Computed values

With r2SCAN+rVV10, we obtain for In2SiSeS2 [C2/m, no. 12] a mean Bader atomic volume of indium of 28.6 Å^3, a mean Bader atomic volume of silicon of 6.3 Å^3, a mean Bader atomic volume of selenium of 33.0 Å^3 and a mean Bader atomic volume of sulfur of 30.1 Å^3.
With DFT-r2SCAN, we obtain for URuS3 [Pnma] a mean Bader atomic volume of uranium of 18.1 Å^3, a mean Bader atomic volume of ruthenium of 14.4 Å^3 and a mean Bader atomic volume of sulfur of 19.7 Å^3.